DFT results

formula & system & method & remark & initial-state O 1s core-level binding energy shift relative to the O average in the defect-free film [eV] & initial-state O 1s core-level binding energy shift relative to the same atom in the defect-free structure [eV] \\
\hline
amorphous InGaZnO4 of low density (5.24 g/cm³) & O atom (bonded to 1 In and 3 Zn; 3.61 Å from the defect) at interstitial H (charge -1; as a hydroxyl; nearest metals Ga at 2.4 Å, Zn at 2.5 Å, Ga at 3.1 Å, Ga at 3.6 Å and Zn at 3.6 Å) & r2SCAN & not checked against measurements; a learned potential made the glass; it may ionize in a larger cell; metals trap two of the electrons, and in HSE06 such forms are almost never as stable as charge +1; includes a lasting rearrangement of the glass; without the cell's charged background, about 0.2 eV higher per unit of positive charge; with the core hole its sign may differ & 0.27 & 0.04 \\